Computed values

According to PBEsol, a substitutional Zn impurity at the Pd site in tetragonal Ca2PtPd in P4/mmm (1 in 8) has a density of states within about 0.4 eV of the Fermi level of 0.304 states/eV per atom.
At the HSEsol level, neutral H in an interstitial position in tetragonal CaIrSn3 in I4mm (25-atom cell) shows a density of states within about 0.4 eV of the Fermi level of 0.286 states/eV per atom.
According to PBEsol, the (110) surface plane of cubic NiBi2 in Pa-3 (6.9 Å film) has a density of states within about 0.4 eV of the Fermi level of 0.527 states/eV per atom.
At the HISS level, a neutral Sc interstitial in triclinic Sc6C2PSe3 in P-1 (36-atom cell) shows a density of states within about 0.4 eV of the Fermi level of 0.284 states/eV per atom.
At the r2SCAN+rVV10 level, a substitutional Se impurity at the Te site (4-fold site) in rhombohedral Rh3Te8 in R-3 (1 in 24) shows a density of states within about 0.4 eV of the Fermi level of 0.323 states/eV per atom.
According to r2SCAN-L, a substitutional Pb impurity at the In site in damiaoite (PtIn2) (1 in 16) has a density of states within about 0.4 eV of the Fermi level of 0.425 states/eV per atom.
Experimentally, MnCo2Si (Fm-3m) has an ordered moment of 3.6 μB (L21, for Mn). According to LDA, Heusler MnCo2Si in Fm-3m has a density of states within about 0.4 eV of the Fermi level of 0.492 states/eV per atom, a spin polarisation near the Fermi level of 29.29 % and a largest spin moment on one atom of 2.838 μB.
At the HISS+SOC level, a neutral Al interstitial in CaRhAl11 in P-1 (26-atom cell) shows a density of states within about 0.4 eV of the Fermi level of 0.316 states/eV per atom.
At the HSE12 level, orthorhombic MnFe6CoB4 in Cmm2 shows a density of states within about 0.4 eV of the Fermi level of 0.235 states/eV per atom, a spin polarisation near the Fermi level of -5.48 % and a largest spin moment on one atom of 3.356 μB.
According to PBEsol, monoclinic SrMgZnCuSi2 in C2/m has a density of states within about 0.4 eV of the Fermi level of 0.352 states/eV per atom and an energy of mixing from SrMgZn2Si2 and SrMgCu2Si2 in the P-3m1 structure of 0.186 meV/atom.
According to PBEsol, triclinic Zn2Pt19Ag15 in P1 (close pair) has a density of states within about 0.4 eV of the Fermi level of 0.695 states/eV per atom.
At the r²SCAN level, a neutral Cu vacancy (site 2 of 2) in Cu2GeSe3 in P31m (36-atom cell) shows a density of states within about 0.4 eV of the Fermi level of 0.407 states/eV per atom.
At the HSE06 level, monoclinic Pb2HgSnTe4 in P2/m shows a density of states within about 0.4 eV of the Fermi level of 0.205 states/eV per atom.
According to HSE03, a substitutional Al impurity at the Si site in tetragonal ErCo2Si2 in I4/mmm (25% Al) has a density of states within about 0.4 eV of the Fermi level of 0.286 states/eV per atom, a spin polarisation near the Fermi level of -0.19 %, a net spin moment of the cell of 6.058 μB and a largest spin moment on one atom of 3.030 μB.
According to LDA, monoclinic CaRuZn in C2/m has a density of states within about 0.4 eV of the Fermi level of 0.630 states/eV per atom.
According to TM, hexagonal CaPd6As4 in P-6m2 has a density of states within about 0.4 eV of the Fermi level of 0.534 states/eV per atom.